Simulation summary

crystal, symmetry, theory, result
C7H12NO5P, P-1, r2SCAN+rVV10, enthalpy of formation -0.63 eV per atom
Pd₃AuSb₈, "R3̄, rhombohedral", r²SCAN, D(EF) with spin-orbit interaction 0.30 per eV per atom
Y₂Mg₃Ag₄, "P3̄m1, trigonal", r²SCAN, "CIE L* 80; CIE 1976 a* coordinate 8; b* (CIELAB color) 10; CIE 1976 a,b chroma 13"
Sr₂AgAu₃In₄, "P4̄m2, tetragonal", r²SCAN, Re εr at 633 nm wavelength -15; imaginary relative permittivity (2nk) at 633 nm 18
ordered Fe₃Ge₀.₅Si₀.₅, "P4/mmm, tetragonal", r²SCAN, "ħω_p 5.25 eV; RMS Fermi velocity 5.70 ×10⁵ m/s; resistivity–mean free path product (ρλ) 11.1 ×10⁻¹⁶ Ω m²; ħω_p,min 5.23 eV; largest principal plasma frequency 5.26 eV; product of resistivity and electron mean free path along the most favourable axis 11.0 ×10⁻¹⁶ Ω m²"
Hf₂Nb₂Au, "I4/mmm, tetragonal", r²SCAN, stiffness coefficient c11 234 GPa; stiffness coefficient c12 114 GPa; stiffness coefficient c13 121 GPa; stiffness coefficient c33 199 GPa; stiffness coefficient c44 57.6 GPa; stiffness coefficient c66 59.1 GPa
CsTlOsCl₆, "C2, monoclinic", r2SCAN+rVV10, V/N 34.2 Å³/atom
NaTl₄Cl₅, "C2/m, monoclinic", r2SCAN+rVV10, shortest Na–Cl bond length 2.78 Å; shortest Tl–Cl bond length 3.04 Å